Q: What does HSE06 give for AgPS2 (C2/c)?
A: The clamped-ion dielectric permittivity ε(∞) is 5.97, the refractive index (RI) is 2.44, the optical anisotropy Δn is 0.336, the below-bandgap Fresnel reflectance is 0.176 and the high-frequency polarizability α∞ is 13.3 Å³ per formula unit.

Task: estimate the r²SCAN result for La2MoO6 (I41/acd).
Answer: clamped-ion dielectric permittivity ε(∞) 4.21, ε_ionic 10.7, refractive index (RI) 2.05, optical anisotropy Δn 0.019, below-bandgap Fresnel reflectance 0.119 and high-frequency polarizability α∞ 16.7 Å³ per formula unit

Task: estimate the HSE06 result for VO3 (C2/m).
Answer: clamped-ion dielectric permittivity ε(∞) 3.69, refractive index (RI) 1.92, optical anisotropy Δn 0.462, below-bandgap Fresnel reflectance 0.099 and high-frequency polarizability α∞ 6.14 Å³ per formula unit

Q: What does r²SCAN give for orthorhombic AlO3Sm?
A: The clamped-ion dielectric permittivity ε(∞) is 4.09, the ε_ionic is 15.1, the refractive index (RI) is 2.02, the optical anisotropy Δn is 0.040, the below-bandgap Fresnel reflectance is 0.114 and the high-frequency polarizability α∞ is 6.32 Å³ per formula unit.